DFT results

According to HSE06 hybrid DFT, substitutional N at the O site in a-InGaZnO with In:Ga:Zn = 3:2:1 (at an O site originally bonded to Ga at 1.82 Å, Zn at 1.88 Å, In at 2.14 Å, Fermi level at the conduction band minimum, against ½N2 and ½O2) (remark: a learned potential made the glass; not checked against measurements, and a related check on crystals missed; a single hole may be bound too weakly; one site in one model) has an E_f (q = 0) of 4.48 eV. According to HSE06 (relaxed in HSE06), Cl_O in low-density a-InGaZnO4 (5.53 g/cm³) (mean over sites, Fermi level at the conduction band minimum, against ½Cl2 and ½O2) (remark: a learned potential made the glass; not checked against measurements; some of its traps are shallow in r2SCAN, and may ionise in a larger cell) has an E_f (q = -1) of 2.25 eV. According to optB88-vdW//rev-vdW-DF2, SiBr adsorbed on C49 TiSi2(021) with Si termination (a < c < b setting) (remark: the same calculation in rev-vdW-DF2 missed its lab check) has an E_f [SiH4(g)/HBr(g)/H2(g) reference] of -1.48 eV. According to r2SCAN+rVV10, a Mo vacancy near the interface of h-BN on monolayer MoS2 (3.1 Å into the monolayer MoS2 from interface 2, at a site bonded to 6 S, Fermi level at the VBM of monolayer MoS2, against bcc Mo) (remark: one site in one model; not converged with the cell's size; a broken-symmetry spin state; not checked against measurements) has an E_f (q = +2) of 7.68 eV and an E_f (q = 0) of 7.53 eV. According to r2SCAN+rVV10//rev-vdW-DF2, surface-bound MoF on silicon-terminated Mo3Si(110) (remark: the same calculation in rev-vdW-DF2 missed its lab check) has an E_form (ref. Mo(s), HF(g), H2(g)) of -0.48 eV. At the HSE06 (relaxed in HSE06) level, F interstitial in 10:1:1 (In:Ga:Zn) amorphous In-Ga-Zn oxide (at a site where it rests at charge -1 as a fluoride ion, with F bonded to In at 2.24 Å, Zn at 2.42 Å, In at 2.50 Å, In at 2.64 Å, Fermi level at the conduction band minimum, against ½F2) (remark: a learned potential made the glass; not checked against measurements; one site in one model) shows an E_f (q = -1) of -3.17 eV. At the r2SCAN meta-GGA level, one added water molecule (whole or as two hydroxyls) in amorphous In-Ga oxide (In:Ga = 1:1) (mean over sites beside voids, Fermi level at the conduction band minimum, against water vapour) (remark: a learned potential made the glass; not checked against measurements, and a related check on crystals missed; without dispersion) shows a formation energy (charge 0, as two hydroxyls) of -1.04 eV and a formation energy (charge 0, as a whole molecule) of -0.67 eV. At the DD-PBE0 level, F interstitial in 1:2:1 (In:Ga:Zn) amorphous In-Ga-Zn oxide (at a site where it rests at charge -1 as a fluoride ion, with F bonded to Ga at 2.18 Å, In at 2.19 Å, Zn at 2.49 Å, Fermi level at the conduction band minimum, against ½F2) (remark: a learned potential made the glass; not checked against measurements; one site in one model) shows an E_f (q = -1) of -3.54 eV. At the optB88-vdW//rev-vdW-DF2 level, AlH on Ru(0001) (remark: the same calculation in rev-vdW-DF2 missed its lab check) shows a formation energy referenced to solid aluminum and H2 gas of -1.26 eV. At the optB88-vdW//rev-vdW-DF2 level, SiHN(CH3)2 adsorbate on IrSi(011) with Si termination, indexed with axes b < a < c (remark: the same calculation in rev-vdW-DF2 missed its lab check) shows a formation energy with CH4(g), NH3(g), SiH4(g) and H2(g) as reference species of -0.81 eV. According to r2SCAN meta-GGA, chlorine substituting for oxygen in amorphous indium zinc oxide with In:Zn = 1:3 (at an O site originally bonded to Zn at 1.92 Å, Zn at 2.15 Å, In at 2.17 Å, In at 2.43 Å, Fermi level at the conduction band minimum, against ½Cl2 and ½O2) (remark: a learned potential made the glass; not checked against measurements; one site in one model) has an E_f (q = +1) of 1.29 eV. At the HSE06 hybrid DFT level, an O vacancy near the interface of amorphous Al2O3 on amorphous InGaZn4O7 (4.1 Å into the amorphous Al2O3 from interface 1, at a site bonded to 3 Al, Fermi level at the VBM of amorphous InGaZn4O7, against O2 molecules) (remark: one site in one model; the defect moves or rebonds away from this site; not converged with the cell's size; a lower structure may be missing; not checked against measurements) shows an E_f (q = +2) of -1.89 eV. At the rev-vdW-DF2 level, MoH2* on Si-terminated t-MoSi2(112) (remark: this method missed its lab check) shows a formation energy referenced to solid molybdenum and H2 gas of -0.17 eV. At the HISS level, fluorine substituting for oxygen in amorphous gallium zinc oxide with Ga:Zn = 5:1 (at an O site originally bonded to Ga at 1.84 Å, Ga at 1.92 Å, Ga at 1.96 Å, Fermi level at the conduction band minimum, against ½F2 and ½O2) (remark: a learned potential made the glass; not checked against measurements; one site in one model) shows an E_f (q = +1) of 0.43 eV and an E_f (q = -1) of 0.81 eV. According to DD-PBE0, O interstitial in amorphous In2O3 (at a site where it rests at charge 0 as a peroxide ion, with O bonded to In at 2.12 Å, In at 2.20 Å, and O bonded to In at 2.17 Å, In at 2.21 Å, Fermi level at the conduction band minimum, against ½O2) (remark: a learned potential made the glass; not checked against measurements, and a related check on crystals missed; a single hole may be bound too weakly; one site in one model) has an E_f (q = -1) of 0.87 eV. According to r2SCAN meta-GGA, substitutional N at the O site in a-InGaZnO with In:Ga:Zn = 2:3:1 (at an O site originally bonded to Ga at 1.94 Å, Ga at 2.06 Å, In at 2.23 Å, In at 2.37 Å, Fermi level at the conduction band minimum, against ½N2 and ½O2) (remark: a learned potential made the glass; not checked against measurements, and a related check on crystals missed; one site in one model) has an E_f (q = +1) of 4.93 eV and an E_f (q = -1) of 3.71 eV.